Calculated properties

- transition state for the protolysis reaction WBr5 + (CH3)3CNH2 → W((CH3)3CNH)Br4 + HBr in the gas phase, on the doublet potential energy surface: ωB97X-D3(BJ) W-Br distance (breaking bond) 2.87 Å, W-Br Mayer bond order (breaking bond) 0.44, H-N distance (breaking bond) 1.64 Å, H-N Mayer bond order (breaking bond) 0.14, W-N distance (forming bond) 1.99 Å, W-N Mayer bond order (forming bond) 1.05